Simulation summary

1. Li₅HF₄ [R-3m, #166], Zn_{Li} (site 2 of 3), 1 in 20: r2SCAN+D3(BJ)-ATM substitutional energy 4.0 eV
2. CuGePSe [R3m], Sb substituting for Se, 1 in 13: vdW-DF3-opt2 (remark: doubtful: it includes the strain energy of another functional's geometry) substitutional energy 1.3 eV
3. chalcopyrite cadmium tin phosphide [I-42d, #122], Pt_{Sn}, 1 in 8: DFT (LDA) (remark: doubtful: it includes the strain energy of another functional's geometry) substitutional energy 0.8 eV
4. Ga₄Al₄N₇P [Pm, #6], Ge_{Al} (site 1 of 4), 1 in 8: DFT (LDA) (remark: doubtful: it includes the strain energy of another functional's geometry) substitutional energy 3.3 eV